Calculations on monoclinic Ca2Sr2CdO5 (Cm) with r²SCAN yield a theoretical density of 4.943 g cm⁻³, an average nearest-neighbor distance of 2.404 Å, a lattice parameter a of 11.57 Å, a b-axis length of 3.489 Å, a c of 8.533 Å and a β angle of the conventional unit cell of 119.1 °.
Calculations on monoclinic Pt2Pd2Fe (Cm) with HSE12 yield an average volume per atom of 14.8 Å³/atom.
With rVV10, we obtain for a nanosheet of monoclinic Hf2STe3 (C2/m) (1-layer) a density of states within about 0.2 eV of the Fermi energy of 0.208 states/eV per atom.
With HSE, we obtain for a (100)-oriented surface of tetragonal TlLi2AsS4 (I-42m) (6.6 Å thick) an ionization potential of 6.56 eV.
Calculations on a neutral vacant O site in orthorhombic Zr4CO (Pnc2) (supercell of 24 atoms) with LDA yield a density of states within about 0.4 eV of the Fermi energy of 0.814 states/eV per atom.
Calculations on the (010) surface of Pd4Ni2Ge2Si (Amm2) (21.7 Å film) with HSE (remark: doubtful: it includes the strain energy of another functional's geometry) yield a surface energy σ of 1.67 J/m2.
Calculations on Ce4N2Se3 (C2/c) with r²SCAN yield a density of states within about 0.4 eV of the Fermi energy of 0.731 states/eV per atom, a spin polarisation of the electronic states near the Fermi level of 83.35 % and a highest spin magnetic moment among all atomic sites of 0.914 μ_B.
Calculations on orthorhombic InRuZr (Cmcm) with r²SCAN+SOC (remark: doubtful: it includes the strain energy of another functional's geometry) yield an enthalpy of formation of -0.45 eV per atom.
With GGA-PBEsol, we obtain for a neutral Ga vacancy (site 4 of 6) in Ga3NPAs (P3m1) (36-atom cell) a highest spin magnetic moment among all atomic sites of 0.522 μ_B.
Calculations on a (001)-oriented film of Sn2Pd8Pt (~12 Å thick, indexed on the ordered crystal's axes, outermost Pd replaced by Au) with HSE12s (remark: doubtful) yield a density of states within about 0.2 eV of the Fermi energy of 0.433 states/eV per atom.
Calculations on Ga incorporated on the Zn sublattice (next to 4 Ta and 8 Zn) in tetragonal Zn3Ta (P4/mmm) (1 in every 24 substituted) with r²SCAN yield a substitutional energy of 0.27 eV.
With r²SCAN, we obtain for Br incorporated on the O sublattice in rutile SnO2 (1 in every 16 substituted) a substitutional energy of 5.31 eV.
Calculations on Cu incorporated on the As sublattice (8-fold site) in monoclinic NbAs2 (C2/m) (1 in every 24 substituted) with r²SCAN+rVV10 yield a substitutional energy of 2.70 eV.
Calculations on a neutral Zr vacancy in Zr2Ti2CrN5 (I4/mmm) (50-atom cell) with PBEsol+DMFT yield a largest long-lived d-shell local moment in the paramagnetic state of 3.120 μ_B and a largest instantaneous d-electron local moment of 3.356 μ_B.
With GAM, we obtain for Ti substituting for V in Mg2VNi9 (P4/mmm) (1 in 4) (remark: doubtful: the average over energy may be far from the value at the Fermi level itself, and can even change the other way) a density of states within about 0.4 eV of the Fermi energy of 1.288 states/eV per atom.
Calculations on a neutral Ne interstitial in RbGaSbH (P3m1) (36-atom cell, from the pure elements) with r²SCAN yield a defect formation enthalpy ΔH_f of 0.61 eV.
Calculations on tetragonal NbTa2Si2 (P4/mbm) with MS-B86bl yield an enthalpy of formation of -0.54 eV per atom.
Calculations on a (100)-oriented surface of tetragonal KHBr2 (I4/mcm) (7.3 Å thick) with GGA-PBEsol yield a conduction band minimum below the vacuum level of 2.21 eV.
Calculations on a (110)-oriented surface of tetragonal Rb4CsBr5 (I4/mmm) (13.9 Å thick) with r²SCAN+D3(BJ) yield a surface energy σ of 0.16 J/m2.
Calculations on a neutral vacant Mg site in tetragonal Mg2NaKP2 (P4mm) (supercell of 24 atoms) with GGA-PBEsol (remark: doubtful) yield a total spin moment m_s of the cell of 0.222 μ_B and a highest spin magnetic moment among all atomic sites of 0.045 μ_B.
Calculations on a (010)-oriented surface of orthorhombic CrIn2TeO8 (Cmmm) (10.3 Å thick) with r²SCAN yield a surface energy σ of 0.71 J/m2.
With GGA-PBEsol, we obtain for Cl incorporated on the S sublattice in monoclinic Sn3TiS4Te4 (C2/m) (1 in every 12 substituted) a density of states within about 0.4 eV of the Fermi energy of 0.384 states/eV per atom.
With r²SCAN, we obtain for Ni incorporated on the Cr sublattice (site 1 of 3) in trigonal Ti2HfCr3N6 (P3m1) (1 in every 12 substituted) a density of states within about 0.4 eV of the Fermi energy of 0.272 states/eV per atom and a highest spin magnetic moment among all atomic sites of 2.540 μ_B.
Calculations on Ni incorporated on the Pt sublattice in tetragonal AuPd6Pt (P4/mmm) (1 in every 4 substituted) with MACE-MPA-0 (machine-learned potential) yield a substitutional energy of 0.27 eV.